Calculated properties

[r2SCAN+rVV10 and r2SCAN] CaAg2SiSe4 (space group I222): mean longitudinal optical phonon energy = 19 meV
[r2SCAN] SrAg2V4O12 (space group P4/nbm): mean longitudinal optical phonon energy = 49 meV
[r2SCAN] bismuth tetroxide (BiO2) (space group C2/c, No. 15): mean longitudinal optical phonon energy = 50 meV
[r2SCAN] 6H-ZnSe (space group P63mc): mean longitudinal optical phonon energy = 31 meV
[r2SCAN] ordered Sr0.5Ca0.5O (space group R-3m, No. 166): mean longitudinal optical phonon energy = 64 meV
[r2SCAN+rVV10 and r2SCAN] Ge3AsP2 (space group C2/m, No. 12): mean longitudinal optical phonon energy = 34 meV
[r2SCAN] ZrIrSb (space group F-43m): mean longitudinal optical phonon energy = 27 meV
[r2SCAN] Cd3O2Cl2 (space group P21/c, No. 14): mean longitudinal optical phonon energy = 31 meV